First-principles data

[r2SCAN+rVV10] a single W adatom on Mo(110) with Au in a quarter of its top layer (remark: the adatom is metastable, as it's lower once it enters or rearranges the surface; the added element's arrangement is assumed): energy change on exchange with a surface atom = -2.085 eV
[r2SCAN+rVV10] a single Mo adatom on Al(111) with Pt in a quarter of its top layer (remark: the adatom is metastable, as it's lower once it enters or rearranges the surface; the added element's arrangement is assumed): energy change on exchange with a surface atom = -2.277 eV
[r2SCAN+rVV10] isolated Os adatom on W(100) (remark: the slab's magnetism may be an artefact): energy change on exchange with a surface atom = 0.285 eV
[RPBE] isolated Ga adatom on Ni(100): energy change on exchange with a surface atom = 0.322 eV